First-principles data

Crystal; Symmetry; System; Method; Remark; Density of states within about 0.4 eV of the Fermi level [states/eV per atom]
orthorhombic Sr2Ag4BiSb3; C222; antimony-site arsenic (4-fold site), 1/9 substitution; DFT-HSE06; doubtful; 0.208
tetragonal LaScGa6; P4/mmm; neutral scandium vacancy, cell size N_atoms = 32; DFT-HSE06; -; 0.387
triclinic Ge15C; P1; neutral fluorine interstitial defect, cell size N_atoms = 32; DFT-HSE06; -; 0.124
Nb2PtRh5; P4/mmm; far pair; DFT-PBEsol; doubtful: the average over energy may be far from the value at the Fermi level itself, and can even change the other way; 0.588
monoclinic Mo3Al8; C2/m; aluminum-site lithium (site 4 of 4), 1/24 substitution; DFT-HSE06; -; 0.188
tetragonal Sr2MgAg4Ga3; P-4m2; -; DFT-HSE06; -; 0.430
MoSi2-type Au2Al; I4/mmm; -; BLYP; -; 0.232
hexagonal Y2Co3Ge; P6_3/mmc; -; DFT-r2SCAN; -; 1.130
ZrTi3Ge3Si5; P2; Al substituting for Ge (next to 2 Ge, 7 Si, 3 Ti and 2 Zr), 1 in 9; DFT-PBEsol; -; 0.397
orthorhombic YCuSi; Pmmm; silicon-site gallium, 1/8 substitution; SOGGA; -; 0.535
hexagonal SrPt2Zn3; P6/mmm; -; HSE12s; -; 0.322
PtAgBi2; P-3m1; -; HSE12s; -; 0.310